- CaFe4Al8 [I4/mmm, No. 139]: r2SCAN+DMFT at 600 K with a fixed double counting sensitivity of the electrical resistivity to a factor-of-ten decrease in the assumed scattering rate 33 %, paramagnetic-state electron thermal conductivity at 600 K from dynamical mean-field theory 16.8 W/m·K
- K3AlF6 [Fm-3m, No. 225]: r2SCAN+rVV10 volumetric mass density 2.81 g/cm³, E_hull (compound itself excluded from the hull) 21 meV/atom, cohesive energy per atom 4.63 eV per atom